DFT results

| Crystal | Space group | System | Functional | Paramagnetic-phase gap from DMFT optics [eV] | Reflectance at a wavelength of 633 nm from dynamical mean-field theory [%] | Absorption coefficient at a wavelength of 633 nm from dynamical mean-field theory [per μm] | Photon energy at α = 5 × 10⁴ cm⁻¹ for an insulator in DMFT [eV] | Solar absorptance αs of a 200 nm thick film (DMFT) [%] | observed |
|---|---|---|---|---|---|---|---|---|---|
| FeVO4 | Cmcm, orthorhombic | double counting: following, bands: pbesol, kelvin: 600, wavelength: 633 | PBEsol+DMFT at 600 K with no U on the anions | 2.3 | 18 | 0.0 | 2.4 | 20 | FeVO4 (phase I, P-1): band gap 2.1 eV |